Calculated properties

At the DFT-r2SCAN level, AlMnTa [Imma] shows a C$_{44}$ of 128 GPa, a C$_{55}$ of 122 GPa and a C$_{66}$ of 128 GPa.
At the DFT-r2SCAN level, Ag5In3 [C2/c] shows a (ρλ)_max (worst transport axis) of 15.1 ×10⁻¹⁶ Ω m².